Formula & Symmetry & System & Method & Remark & Result \\
\hline
CaMg(AsO4)F & C2/c & - & r2SCAN & - & magnetic moment per atom 0.00 μB/atom \\
Rb2As2Te & No. 4 & - & HSE06 & - & mean atomic volume 37.7 Å³ per atom \\
KVCl3 & No. 62 & - & r2SCAN+U+rVV10 & - & density 2.67 g/cm³; decomposition energy ΔEd (compound minus competing phases) -13 meV atom⁻¹ \\
KCaBiI6 & No. 149 & - & vdW-DF-cx & - & density 4.19 g/cm³ \\
Li2EuSiO4 & I-42m & - & r2SCAN & - & maximum magnetic moment on an individual atom 6.74 Bohr magnetons; volume magnetization μ0M 0.92 T; energetic preference for ferromagnetism over the lowest-lying alternative ordering 2 meV per magnetic atom \\
MnMoN2 & R3m & - & r2SCAN & - & theoretical lowest direct bandgap 0.87 eV \\
V2Cr2AlC3 & P63/mmc & - & r2SCAN & - & density 5.44 g/cm³; cohesive energy per atom 5.71 eV per atom; Fermi-level density of states 0.46 per eV per atom \\
CsAuThTe3 & No. 63 & - & r2SCAN+rVV10 & - & magnetic moment per atom 0.00 μB/atom \\
(H3O)2Sr(SO4)2 & No. 148 & gap: G0W0 & the Bethe-Salpeter equation (on r2SCAN's bands, from G0W0's gap) & - & theoretical first bright exciton energy (based on the G0W0 gap) 8.56 eV \\
LiNdBi6 & No. 225 & - & r2SCAN & 4f moments left out & magnetic moment per atom 0.00 μB/atom \\
LiTaIr2 & Fm-3m & - & r2SCAN & - & density 16.62 g/cm³; decomposition energy ΔEd (compound minus competing phases) -138 meV atom⁻¹; cohesive energy per atom 6.62 eV per atom; Fermi-level density of states 0.05 per eV per atom \\
CsLaSnSe4 & No. 4 & - & r2SCAN+rVV10 & - & density 4.95 g/cm³; decomposition energy ΔEd (compound minus competing phases) -2 meV atom⁻¹; cohesive energy per atom 4.19 eV per atom \\
Be2MnO3 & No. 36 & double counting: following, kelvin: 600 & PBEsol+DMFT at 600 K & - & magnetic-ion share of the DMFT DOS at the gap edge where that share is smaller (0 if gapless or if a wide band sets the gap) 0.0 % \\
CoSb2O3Br2 & P-1 & - & r2SCAN+U+rVV10 & - & formation energy -1.23 eV per atom \\
SrCaTi2N4 & No. 129 & - & r2SCAN & - & magnetic moment per atom 0.00 μB/atom \\
Zr2TiS6 & No. 162 & - & r2SCAN+D4 & - & magnetic moment per atom 0.00 μB/atom \\